RuNiTi2 [P4/mmm] | DFT-PBEsol | density of electronic states g(E) within roughly 0.2 eV on either side of the Fermi level 1.029 states/eV per atom | mean carrier speed at the Fermi energy 2.892 10⁵ m/s
Al$_{4}$P$_{3}$ [R$\bar{3}$m] | r2SCAN+rVV10 (remark: doubtful) | density of electronic states g(E) within roughly 0.2 eV on either side of the Fermi level 0.172 states/eV per atom
TiVO$_{3}$ [Pm$\bar{3}$m], pressure: 4 GPa | PBE+U | density of electronic states g(E) within roughly 0.2 eV on either side of the Fermi level 0.610 states/eV per atom | spin polarization near the Fermi level 99.98 % | maximum local spin moment 2.652 Bohr magnetons
CoFeB$_{2}$ [Amm2], uniaxial strain ∥ [100]: +2% | DFT (LDA) | density of electronic states g(E) within roughly 0.2 eV on either side of the Fermi level 0.708 states/eV per atom | mean carrier speed at the Fermi energy 1.868 10⁵ m/s | spin polarization near the Fermi level -26.68 % | maximum local spin moment 0.707 Bohr magnetons
CdSnS2 [P4mm], at 1 GPa | DFT (LDA) | density of electronic states g(E) within roughly 0.2 eV on either side of the Fermi level 0.241 states/eV per atom | mean carrier speed at the Fermi energy 4.604 10⁵ m/s
NbZrSr$_{2}$O$_{6}$ [P4/mmm] | PBE+U | density of electronic states g(E) within roughly 0.2 eV on either side of the Fermi level 0.230 states/eV per atom
WTaS3Se, sheet | DFT-r2SCAN | density of electronic states g(E) within roughly 0.2 eV on either side of the Fermi level 0.414 states/eV per atom | mean 2D Young's modulus 123.9 N/m
GeTeSe$_{4}$ [Cmmm], pressure: 1.5 GPa | optB86b-vdW | density of electronic states g(E) within roughly 0.2 eV on either side of the Fermi level 0.577 states/eV per atom
β-GaCo | DFT (LDA) | density of electronic states g(E) within roughly 0.2 eV on either side of the Fermi level 0.646 states/eV per atom | mean carrier speed at the Fermi energy 2.664 10⁵ m/s | ħω_p (directional average) 4.159 eV | bulk resistivity × MFP, directional mean 13.73 10⁻¹⁶ Ω m²
Ta$_{3}$Sb$_{2}$ [R$\bar{3}$m] | DFT-PBEsol | density of electronic states g(E) within roughly 0.2 eV on either side of the Fermi level 0.602 states/eV per atom
ordered NiSi$_{0.25}$Ge$_{0.75}$ [Pm] | DFT (LDA) | density of electronic states g(E) within roughly 0.2 eV on either side of the Fermi level 0.297 states/eV per atom
Ti [P6/mmm] | DFT-r2SCAN (remark: doubtful: the average over energy may be far from the value at the Fermi level itself, and can even change the other way) | density of electronic states g(E) within roughly 0.2 eV on either side of the Fermi level 0.803 states/eV per atom